* porous organosilica glass (SiCOH) with Me/Si = 2/3 (simulation cell: Si$_{27}$C$_{18}$O$_{45}$H$_{54}$), reaction Si-CH3 + HCl → Si-Cl + CH4 of one molecule with one Si-CH3 bond, at one 1.84 Å bond picked for a low transition state, with the attacked Si bonded to O at 1.61, O at 1.63, O at 1.63 and C at 1.84 Å, and the leaving C to 3 H and 1 Si at angles of 111°, 111° and 112° to the bond: transition-state theory on r²SCAN+rVV10 (remark: not checked against measurements; the glass is a bond-switching model; no tunnelling or back reaction) log10 of the prefactor in s⁻¹ (including the zero-point term, 900 °C) 11.8
* non-crystalline SiC hydrogenated to 42 at.% H (cell formula Si$_{40}$C$_{44}$H$_{60}$), reaction Si-CH3 + HCl → Si-Cl + CH4 of one molecule with one Si-CH3 bond, at one 1.89 Å bond picked for a low product, with the attacked Si bonded to 4 C, and the leaving C to 3 H and 1 Si at angles of 104°, 109° and 122° to the bond: transition-state theory on r²SCAN+rVV10 (remark: not checked against measurements; the glass is a bond-switching model; the highest of 2 saddles; no tunnelling or back reaction) log10 of the prefactor in s⁻¹ (including the zero-point term, 900 °C) 12.3
* hydrogenated a-SiCN containing 39 atom % H (Si$_{36}$N$_{22}$C$_{28}$H$_{54}$ supercell), reaction Si-CH3 + HCl → Si-Cl + CH4 of one molecule with one Si-CH3 bond, attack at the Si of one SiN2C2 unit, 1.86 Å bond taken as typical, leaving C attached to 3 H and 1 Si at 110°, 110° and 113° to this bond: transition-state theory on r²SCAN+rVV10 (remark: not checked against measurements; the glass is a bond-switching model; the highest of 2 saddles; a higher saddle may lie on the way; no tunnelling or back reaction) log10 of the prefactor in s⁻¹ (including the zero-point term, 25 °C) 12.6, log10 of the rate constant in s⁻¹ (once the molecule is beside the bond, 400 °C) 2.2, log10 of the rate per bond in s⁻¹ (in equilibrium with the gas at 1 bar, 400 °C) -3.3, log10 of the prefactor in s⁻¹ (including the zero-point term, 400 °C) 12.5, log10 of the rate constant in s⁻¹ (once the molecule is beside the bond, 900 °C) 6.6, log10 of the rate per bond in s⁻¹ (in equilibrium with the gas at 1 bar, 900 °C) 0.7